crystal	space group	case	functional	remark	result
am-In$_2$O$_3$	-	O atom (bonded to 3 In; 3.18 Å from the defect) at an O vacancy (charge 0; the missing O was bonded to 4 In; nearest metals In at 1.8 Å, In at 1.9 Å, In at 2.2 Å, In at 2.9 Å and In at 3.5 Å)	r2SCAN	not checked against measurements; a learned potential made the glass; it may ionize in a larger cell; with the core hole its sign may differ	initial-state chemical shift of the O 1s binding energy from its mean in the defect-free film -0.23 eV; initial-state ΔBE(O 1s) vs. the same atom without the defect 0.01 eV
rearranged form of bare monoclinic HfO2(001), then modified (O replaced by S: 11.4 per nm²)	-	recoil ejection of HfS from the surface, kick along the outward normal to the group HfS as a whole with ligands that it shared with its neighbours, which has 2 Hf-O, 4 Hf-S and 2 S-Hf bonds to the surface and whose Hf lies 1.36 Å below the highest atom, 1.06 nm² cell at 0 K	RPBE on r²SCAN geometries	not checked against measurements	frozen-fragment dissociation energy for loss of neutral HfS 13.03 eV
CH$_3$OH* dissociation to CH$_2$OH* + H* on CO/Ir(111) with 7.8 CO species/nm²	-	1.03 nm² cell	r²SCAN+rVV10//rev-vdW-DF2	not checked against measurements; the layer rearranges into a higher form than its reference, and a lower one may exist	reaction energy E$_{rxn}$, non-interacting separate adsorbates -0.09 eV
Rh(CH$_2$CHCH$_2$)(CO)$_2$* dissociation to Rh(CH$_2$CCH$_2$)(CO)$_2$* + H* on the Si-terminated (011) surface of MnP-type RhSi, axes ordered b < a < c, with a precoverage of 12.6 Si per nm²	-	1.58 nm² cell	harmonic transition-state theory on optB88-vdW//rev-vdW-DF2	the same calculation in rev-vdW-DF2 missed its lab check on clean surfaces' barriers; an adsorbed state may be short-lived; the barrier may be too high, as the path starts above the reactants' lowest state; the search may have missed a lower arrangement of the layer; may be too fast, as any rise to the separated fragments isn't counted	log10 k$_{fwd}$ (s⁻¹) at 200 °C -5.9; log10 k$_{fwd}$ (s⁻¹) at 300 °C -2.5; log10 k$_{fwd}$ (s⁻¹) at 400 °C -0.2
bare WC(0001), ending in W	-	ordered monolayer of the thiol C10H5F17S (R-SH → RS* + ½ H2, R = 1H,1H,2H,2H-perfluorodecyl), 2.73 molecules per nm², 1 per cell	rev-vdW-DF2	this kind of calculation missed its lab check; such tilts were far too large	inclination of the molecular tails to the surface normal 49 degrees
rutile GeO2	P42/mnm	Tc on Ge's site, net spin 2 μB at charge +1 and 3 μB at charge 0	HISS	-	configuration coordinate displacement ΔQ for the +1/0 transition 1.11 amu^½ Å; maximum ionic displacement between the +1 and 0 charge states 0.09 Å
S-substituted AlSb (F-43m, Sb-site dopant fraction 6.25%, dopant concentration 1.1×10²¹ cm⁻³)	-	periodic array of neutral dopants, at the undoped r2SCAN+rVV10 lattice, no spin-orbit coupling	TASK on r²SCAN geometries	not checked against measurements; one dopant per cell can't show mixed charge states; dopant states pin the Fermi level, so the carrier count is an estimate	number of conduction-band electrons per donor 0.89
Si(100)-(2×1), with one F on each dimer atom	-	etch step Br2(g) → Br (on a further Si) + Br (on a further Si), with the surface's Si-Si parted (the first reaction of Br2 near the Si-Si back bond of (*Si)SiF3; once the site has reacted with 2 F2), 1.18 nm² cell	RPBE//r²SCAN+rVV10	not checked against measurements	energy change on adsorption of the intact reactant (negative if bound) 0.21 eV; product energy minus the sum of the isolated reactant energies -1.39 eV